DFT results

[r2SCAN+rVV10] C₁₁H₁₄BrNO₂ (P1̄, no. 2): electron m* at 10° relative to [11̄0] = 9.9 m₀, electron m* at 21° relative to [110] = 36 m₀
[r2SCAN+U] potassium chromium fluoride (K₂CrF₅) (C2/c, no. 15): me*[001] = 1.0 m₀
[r2SCAN+rVV10] cesium scandium titanium selenide (Cs₂Sc₂TiSe₆) (C2/m, no. 12): electron effective mass along b = 0.95 m₀, electron effective mass in a direction tilted 4 degrees from the a axis = 1.3 m₀, effective electron mass at 4° to the ab-plane normal = 5.5 m₀
[r2SCAN] Pb2PaVO6 (P21/c): electron effective mass along b = 1.6 m₀, electron effective mass in a direction tilted 7 degrees from the a axis = 7.0 m₀, effective electron mass at 7° to the ab-plane normal = 14 m₀
[r2SCAN+rVV10] rubidium lithium zinc telluride (RbLiZnTe₂) (I4̄m2, no. 119): conduction-band effective mass parallel to the ab plane = 0.20 m₀, me*[001] = 0.25 m₀
[r2SCAN+rVV10] TlHgICl2 (P21/m): electron m* at 10° relative to [101̄] = 0.72 m₀, electron effective mass along b = 0.97 m₀, electron m* at 5° relative to [101] = 1.0 m₀
[r2SCAN+rVV10] RbLiGa2Br8 (R-3): conduction-band effective mass parallel to the ab plane = 0.47 m₀, me*[001] = 0.69 m₀
[r2SCAN] Li3IrO4 (C2/m): effective electron mass at 9° to the ab-plane normal = 11 m₀, electron effective mass along b = 15 m₀, electron effective mass in a direction tilted 9 degrees from the a axis = 24 m₀
[r2SCAN] zinc gallium aluminum fluoride (ZnGaAlF₆) (P312, no. 149): conduction-band effective mass parallel to the ab plane = 0.64 m₀, me*[001] = 0.60 m₀
[r2SCAN+rVV10] C10H13Cl2NO4 (P-1): me* at 14° from b = 7.0 m₀, effective electron mass at 18° to the a* axis = 22 m₀, electron effective mass at 12° from the c axis = 49 m₀
[r2SCAN] β-berlinite (AlPO₄): conduction-band effective mass parallel to the ab plane = 0.55 m₀, me*[001] = 0.54 m₀
[r2SCAN] strontium magnesium rhenium nitride (SrMg₂ReN₄) (Pmn2₁, no. 31): electron effective mass along b = 1.5 m₀, me*[001] = 2.3 m₀
[r2SCAN] cadmium beryllium oxide (CdBeO₂) (Pna2₁, no. 33): electron effective mass along b = 0.31 m₀, me*[001] = 0.35 m₀, me*[100] = 0.38 m₀
[r2SCAN+rVV10] TeS (P1): electron effective mass in a direction tilted 14 degrees from the a axis = 0.38 m₀, effective electron mass at 14° to the b* axis = 0.56 m₀, electron effective mass at 4° from the c axis = 1.3 m₀
[r2SCAN+rVV10] Cl3 Rh1 Te6 (R3̄c, no. 167): conduction-band effective mass parallel to the ab plane = 1.4 m₀, me*[001] = 0.58 m₀
[r2SCAN+rVV10] strontium phosphide (Sr₃P₄) (Fdd2, no. 43): me*[100] = 0.48 m₀, electron effective mass along b = 1.0 m₀, me*[001] = 1.6 m₀
[r2SCAN] strontium calcium nitride (SrCa₂N₂) (P3̄m1, no. 164): conduction-band effective mass parallel to the ab plane = 0.40 m₀, me*[001] = 0.32 m₀
[r2SCAN] cesium rhodium silver hydride (Cs₂RhAgH₆) (P3̄m1, no. 164): conduction-band effective mass parallel to the ab plane = 3.1 m₀, me*[001] = 0.92 m₀
[r2SCAN+rVV10] sodium thallium bromide (Na₅TlBr₆) (C2/m, no. 12): electron effective mass along b = 0.51 m₀, electron effective mass in a direction tilted 3 degrees from the a axis = 0.53 m₀, effective electron mass at 3° to the ab-plane normal = 3.6 m₀
[r2SCAN] calcium chromium oxide (CaCr₂O₇) (P2₁, no. 4): effective electron mass along c* = 12 m₀, electron effective mass along b = 17 m₀, me*[100] = 49 m₀
[r2SCAN+U] magnesium tungsten oxide (Mg₄W₂O₉) (C2/c, no. 15): effective electron mass at 4° to the ab-plane normal = 4.7 m₀, electron effective mass along b = 4.9 m₀, electron effective mass in a direction tilted 4 degrees from the a axis = 7.2 m₀
[r2SCAN] K2 O2 S1 Si1 (P1̄, no. 2): electron m* at 20° relative to [11̄0] = 0.40 m₀, electron m* at 8° relative to [110] = 0.44 m₀, effective electron mass at 18° to the ab-plane normal = 0.48 m₀
[r2SCAN] Eu1 O6 Pt1 Sb1 (P3̄1c, no. 163): conduction-band effective mass parallel to the ab plane = 13 m₀, me*[001] = 5.2 m₀
[r2SCAN] PbMnPtO6 (P-31c): conduction-band effective mass parallel to the ab plane = 0.53 m₀, me*[001] = 0.29 m₀